Calculated properties

compound	case	theory	remark	E$_{form}$ using solid Ru and CH$_{4}$, H$_{2}$O and H$_{2}$ gases as references [eV]
Ru(CH3C(O)CHC(CH2)O)(acac)(CO)2 adsorbed on Ru(10-15)	acac: acetylacetonate	optB88-vdW//rev-vdW-DF2	the same calculation in rev-vdW-DF2 missed its lab check	9.13